Simulation summary

| crystal | symmetry | method | plasma frequency [eV] | root-mean-square Fermi velocity [×10⁵ m/s] | electrical resistivity times electron MFP [×10⁻¹⁶ Ω m²] | smallest principal plasma frequency [eV] | maximum plasma energy ħω_p [eV] | ρλ along the most favorable axis [×10⁻¹⁶ Ω m²] |
|---|---|---|---|---|---|---|---|---|
| HfCo6Ge6 | P6/mmm | r2SCAN meta-GGA | 3.46 | 3.37 | 16.0 | 2.23 | 5.10 | 7.94 |
| Ga2Cu2CaBa | P-3m1, #164 | r2SCAN meta-GGA | 4.46 | 5.21 | 14.1 | 2.01 | 5.28 | 10.2 |
| GaPtLaCa | Amm2, #38 | r2SCAN meta-GGA | 3.28 | 3.94 | 19.3 | 2.71 | 3.60 | 16.3 |
| ZnRh2Mg | P4/mmm, #123 | r2SCAN meta-GGA | 6.45 | 6.93 | 8.46 | 6.20 | 6.91 | 7.08 |
| Ru2NiV3 | Cmmm, #65 | r2SCAN meta-GGA | 2.14 | 1.77 | 20.9 | 1.90 | 2.55 | 14.5 |
| CeYbSi2O7 | C2 | r²SCAN+U | 0.13 | 0.09 | 272 | 0.07 | 0.19 | 132 |
| AlMg5 | P1, #1 | r2SCAN meta-GGA | 6.84 | 10.0 | 11.3 | 6.49 | 7.24 | 10.2 |
| Mo6WNb2 | C2/m, #12 | r2SCAN meta-GGA | 7.16 | 8.16 | 8.17 | 7.05 | 7.22 | 7.98 |